Computed values

## hexagonal Zr5AgIn3 in P6_3/mcm
r2SCAN meta-GGA results
nearest-neighbour Zr–In distance: 2.95 Å
Ag–Ag nearest-neighbor distance: 2.97 Å
Zr–Zr nearest-neighbor distance: 2.97 Å

## tetragonal FeRhIr2 in P4/mmm
r2SCAN meta-GGA results
nearest-neighbour Fe–Ir distance: 2.61 Å
Rh–Rh nearest-neighbor distance: 2.71 Å